Simulation summary

[r2SCAN+rVV10] single Zn adatom on a (1×1) Zn monolayer on Cu(100) (remark: the added element's arrangement is assumed): adatom–Zn bond length (shortest) at the most stable site = 2.54 Å, perpendicular height over the clean surface's highest atom, in the most favorable site = 1.78 Å, atoms-in-molecules (AIM) charge at the lowest-energy site = 0.03 e, adatom spin moment magnitude (Hirshfeld) at the preferred adsorption site = 0.00 μB